formula, symmetry, lab value, method, bulk modulus [GPa]
Fe1 Mn2 Sn1, "Ama2, no. 40", -, SevenNet-l3i5 (machine-learned potential), 131
In1 N2 Sc1, "C2/m, no. 12", -, PBEsol, 195
Pb3 S2 Se1, "I4/mmm, no. 139", -, PBEsol, 57
As1 Cd2 P3, "C2, no. 5", -, PBEsol, 51
Hf1 O10 Zr4, "I4/m, no. 87", -, MACE-MPA-0 (machine-learned potential), 234
Al6 Nb1 Ta1, "C2/m, no. 12", -, PET-OMat-S (machine-learned potential), 126
Nb1 W3, "Fm-3m, no. 225", -, AM05, 291
Al1 As1 In1 P1, "Pmm2, no. 25", -, r2SCAN, 73
manganese, "Fm-3m, no. 225", "Mn (α, I-43m): bulk modulus = 120 GPa", PBEsol, 311
cubic gallium arsenide, -, "bulk modulus = 78 GPa (single crystal, undoped, ultrasound)", PET-OMAD-S (machine-learned potential), 64
As1 Ga6 N3 P2, "P3m1, no. 156", -, PET-MAD-S 1.6 (machine-learned potential), 113
Ba2 O8 Pt3, "R-3m, no. 166", -, SevenNet-0 (machine-learned potential), 93